Calculated properties

| crystal | space group | system | theory | remark | result |
|---|---|---|---|---|---|
| RhSi | Pnma | Pt on Si's site | GGA-PBEsol | not checked against measurements | defect formation energy relative to the lowest-energy Pt site at the Rh-rich limit where a native defect becomes spontaneous 0.00 eV; defect formation energy relative to the lowest-energy Pt site at the Si-rich limit where a native defect becomes spontaneous 5.56 eV; relative formation energy of Pt (most stable site = 0) at chemical potentials midway between the two limits 2.54 eV |
| NiSi2 | Fm-3m | Pt on Ni's site | RPBE | not checked against measurements; the real crystal may never be dilute in its defects | defect formation energy relative to the lowest-energy Pt site at the Ni-rich limit where a native defect becomes spontaneous 0.26 eV; defect formation energy relative to the lowest-energy Pt site at the Si-rich limit where a native defect becomes spontaneous 0.00 eV; relative formation energy of Pt (most stable site = 0) at chemical potentials midway between the two limits 0.00 eV |
| MoSi2 | No. 139 | molybdenum-site platinum | GGA-PBEsol | not checked against measurements | defect formation energy relative to the lowest-energy Pt site at the Mo-rich limit where a native defect becomes spontaneous 3.48 eV; defect formation energy relative to the lowest-energy Pt site at the Si-rich limit where a native defect becomes spontaneous 0.00 eV; relative formation energy of Pt (most stable site = 0) at chemical potentials midway between the two limits 0.00 eV |
| CuAl2 | No. 140 | copper-site platinum | RPBE | not checked against measurements | defect formation energy relative to the lowest-energy Pt site at the Cu-rich limit where a native defect becomes spontaneous 0.00 eV; defect formation energy relative to the lowest-energy Pt site at the Al-rich limit where a native defect becomes spontaneous 0.00 eV; relative formation energy of Pt (most stable site = 0) at chemical potentials midway between the two limits 0.00 eV |